Calculated properties

Task: estimate the r2SCAN meta-GGA result for CsCuO2 (space group Cmcm).
Answer: calculated Kane energy at the minimum direct band gap 0.00 eV

Q: What does r2SCAN+rVV10 give for calcium metaborate(I)?
A: The calculated Kane energy at the minimum direct band gap is 1.54 eV.

Q: What does r2SCAN meta-GGA give for Mg2P2Se6 (space group R-3, rhombohedral)?
A: The calculated Kane energy at the minimum direct band gap is 0.00 eV.

Task: estimate the r2SCAN meta-GGA result for Hg3SnF6 (space group C2/m, monoclinic).
Answer: calculated Kane energy at the minimum direct band gap 3.23 eV

Task: estimate the r2SCAN+rVV10 result for gallium antimonate (GaSbO4) (space group P21/c, monoclinic).
Answer: calculated Kane energy at the minimum direct band gap 0.00 eV

Task: estimate the r2SCAN meta-GGA result for SiBCP (space group R3m, rhombohedral).
Answer: calculated Kane energy at the minimum direct band gap 0.84 eV

Q: What does r2SCAN meta-GGA give for TeSe2 (space group C2, monoclinic)?
A: The calculated Kane energy at the minimum direct band gap is 2.54 eV and the calculated absorption onset relative to the band gap is 0.19 eV.

Q: What does r2SCAN+rVV10 give for BaSrTh2N4 (space group P-6m2, hexagonal) (gap: HSE06, wavelength: 589, thickness: 500)?
A: The calculated Kane energy at the minimum direct band gap is 0.28 eV.

Q: What does r2SCAN meta-GGA give for sodium tetrafluoroaurate (NaAuF4) (space group I4/mcm, tetragonal) (gap: HSE06, wavelength: 589, thickness: 500)?
A: The calculated Kane energy at the minimum direct band gap is 0.00 eV.

Task: estimate the r2SCAN+rVV10 result for tin(II) oxalate (SnC2O4) (space group C2/c, monoclinic).
Answer: calculated Kane energy at the minimum direct band gap 0.14 eV

Q: What does r2SCAN meta-GGA give for SrGa2AsH2 (space group Cm)?
A: The calculated Kane energy at the minimum direct band gap is 12.59 eV and the calculated absorption onset relative to the band gap is 0.06 eV.

Q: What does r2SCAN meta-GGA give for alpha-PbO2-type tin dioxide (gap: HSE06, wavelength: 589, thickness: 500)?
A: The calculated Kane energy at the minimum direct band gap is 0.65 eV.

Task: estimate the r2SCAN+rVV10 result for LiAgNb2O6 (space group Cc, monoclinic) (gap: HSE06, wavelength: 1310, thickness: 500).
Answer: calculated Kane energy at the minimum direct band gap 0.16 eV

Task: estimate the r2SCAN+rVV10 result for SbO(AsO4) (space group P212121, orthorhombic).
Answer: calculated Kane energy at the minimum direct band gap 0.08 eV

Task: estimate the r2SCAN meta-GGA result for LiBeAs (space group P4/nmm, tetragonal) (gap: HSE06, wavelength: 589, thickness: 500).
Answer: calculated Kane energy at the minimum direct band gap 0.06 eV

Q: What does r2SCAN+rVV10 give for cesium tellurium iodide (Cs2TeI6) (space group Fm-3m, cubic)?
A: The calculated Kane energy at the minimum direct band gap is 4.87 eV and the calculated absorption onset relative to the band gap is 0.34 eV.

Q: What does r2SCAN+rVV10 give for K2Na2BaP2 (space group R-3m)?
A: The calculated Kane energy at the minimum direct band gap is 3.09 eV.

Task: estimate the r2SCAN meta-GGA result for chalcopyrite Ga2AsP.
Answer: calculated Kane energy at the minimum direct band gap 17.56 eV and calculated absorption onset relative to the band gap 0.07 eV